With RPBE, we obtain for MnReSb8 in #1 (remark: doubtful: the cell and its end members may not have kept one structure) an energy of mixing from ReSb4 and MnSb4 in the P-1 structure of 21.99 meV/atom.